{"formula": "Fe2OF2", "sg": "C2/c", "xc": "r2SCAN+U", "bulk over shear modulus": 4.34, "longitudinal sound speed [km/s]": 5.62, "transverse sound speed [km/s]": 2.36, "mean sound speed [km/s]": 2.67, "Debye temperature [K]": 349, "minimum lattice thermal conductivity [W/(m K)]": 1.1}
{"formula": "Sc3VNi12", "sg": "P4/mmm", "xc": "r2SCAN", "magnetisation [T]": 0.062, "spin polarisation at Fermi level [%]": -75}
{"formula": "Mg6Rh2Pt", "sg": "P42/mnm", "xc": "r2SCAN", "width of hyperbolic range [eV]": 0.00, "mean interband ε2 from 800 to 2500 nm": 37}
{"formula": "Y3Co2Ge4", "sg": "C2/m", "xc": "r2SCAN", "log moment slope with log volume": 1.92, "hydrostatic bulk modulus [GPa]": 96.9}
{"formula": "TaMnIrGa", "sg": "F-43m", "xc": "r2SCAN + spin-orbit coupling", "r2SCAN gap with the coupling [eV]": 0.25}
{"formula": "Tl4ZnCl6", "sg": "Cc", "xc": "r2SCAN+rVV10", "band centre from the valence band top (filled shells, Cl 3p) [eV]": -1.85}
{"formula": "In2Ga4O9", "sg": "P-3c1", "xc": "r2SCAN + spin-orbit coupling", "valence spin splitting [meV]": 0.00, "valence spin splitting coefficient α [eV Å]": 0.00, "conduction spin splitting [meV]": 0.00, "conduction spin splitting coefficient α [eV Å]": 0.00}
{"formula": "RbAgAuCl6", "sg": "P1", "xc": "r2SCAN+rVV10", "computed band gap [eV]": 0.59}
{"formula": "VNiIrGa", "sg": "I-4m2", "xc": "r2SCAN", "states at Fermi level with spin-orbit coupling [per eV per atom]": 0.29}
{"formula": "Ga2Ti2O7", "sg": "P21/c", "xc": "r2SCAN", "hydrostatic bulk modulus [GPa]": 73.1}
{"formula": "Ba2MoO4", "sg": "Immm", "xc": "r2SCAN", "mean spins with what they induce (Mo) [μB]": 1.73}
{"formula": "Mg2FeNi5B2", "sg": "P4/mbm", "xc": "r2SCAN", "mean Bader basin volume (Mg) [Å³]": 5.1, "mean Bader basin volume (Fe) [Å³]": 12.2, "mean Bader basin volume (Ni) [Å³]": 13.7, "mean Bader basin volume (B) [Å³]": 8.6}
{"formula": "YMn3Al4O12", "sg": "Im-3", "xc": "r2SCAN+U", "volume [Å³ per atom]": 9.2}
{"formula": "MgV4Sb2(PO4)6", "sg": "C2", "xc": "r2SCAN+U", "volume [Å³ per atom]": 13.1}
{"formula": "EuHCl (europium hydride chloride)", "sg": "P4/nmm", "xc": "r2SCAN", "mean electron mass [electron masses]": 0.64}
{"formula": "UCl3·6H2O", "sg": "P2/c", "xc": "r2SCAN+rVV10", "elastic constant (C46) [GPa]": 0.6}